Simulation summary

gas-phase conversion of Nb(CH3O)5 to Nb(CH3O)4I via protonolysis by HI with release of CH3OH by ωB97X-D3(BJ) -> Nb–O bond distance (reacting bond, first reactant) 1.90 Å, Nb-O Mayer BO (reacting bond, reactant 1) 0.96, Hirshfeld charge q_Nb in reactant 1 1.00 e, H–I interatomic distance for the bond undergoing reaction in the second reactant 1.61 Å, Mayer's bond order for the reacting hydrogen-iodine bond in the second-listed reactant 0.99
gas-phase conversion of Nb(CH3O)5 to Nb(CH3O)4(HCOO) via protonolysis by HCOOH with release of CH3OH by ωB97X-D3(BJ) -> r(Nb–O) for the bond formed in the first product 2.26 Å, Mayer bond order of the new Nb-O bond in the first product 0.89, Hirshfeld stockholder charge on the first product's niobium atom 0.97 e, length of the newly formed H–O bond in the second product 0.96 Å, Mayer bond order (MBO) of the newly formed H–O bond in the second product 0.98